Simulation summary

tetragonal Sr2Au2CoO2S2 [I4/mmm, tetragonal] was studied in PBEsol, where its lowest optical phonon at the zone centre (negative if imaginary) equals -68.18 cm⁻¹.
Within HISS, triclinic AgGaCl3Br [P1, triclinic] (uniaxial [100] strain of -1%) is found to have a lowest optical phonon at the zone centre (negative if imaginary) of 24.05 cm⁻¹.
Within PBEsol, CrMn2Ga [Fm-3m] (+2.4% biaxial strain in the (001) plane) (remark: doubtful) is found to have a lowest optical phonon at the zone centre (negative if imaginary) of 95.44 cm⁻¹.
33R-SiC [R3m, rhombohedral] ((11-20) plane strained biaxially by +1%) was studied in r²SCAN, where its lowest optical phonon at the zone centre (negative if imaginary) equals 84.91 cm⁻¹.
Within PBEsol, orthorhombic Cu2CdSiSe2Te2 [Fmm2, orthorhombic] is found to have a lowest optical phonon at the zone centre (negative if imaginary) of 39.14 cm⁻¹.
Within r²SCAN, rhombohedral AlBAs2 [R3m, rhombohedral] (20 GPa) is found to have a lowest optical phonon at the zone centre (negative if imaginary) of 28.48 cm⁻¹.
Within LDA, fluorite-type PtAl2 [Fm-3m] is found to have a lowest optical phonon at the zone centre (negative if imaginary) of 242.2 cm⁻¹.
Mg2Al2Te4Se [P-3m1] (-1% uniaxial strain along [1-100]) was studied in r2SCAN+D3(BJ), where its lowest optical phonon at the zone centre (negative if imaginary) equals 28.40 cm⁻¹.
Cs2SiP2 [Ibam] was studied in PBEsol, where its lowest optical phonon at the zone centre (negative if imaginary) equals 38.82 cm⁻¹, its mean electronic relative permittivity equals 5.854 and its long-wavelength refractive index (mean over directions) equals 2.420.
Within PBEsol, monoclinic Ga2Al2N3Sb [C2, monoclinic] is found to have a lowest optical phonon at the zone centre (negative if imaginary) of 113.8 cm⁻¹.
Within PET-MAD-S 1.6 (machine-learned potential), orthorhombic TiTa2W3 [Amm2, orthorhombic] is found to have a lowest optical phonon at the zone centre (negative if imaginary) of 89.63 cm⁻¹.
Within PBEsol, rhombohedral Mg2Cd3Se3Te2 [R3m, rhombohedral] (uniaxially strained by -3.6% along [0001], zero transverse strain) is found to have a lowest optical phonon at the zone centre (negative if imaginary) of 19.26 cm⁻¹.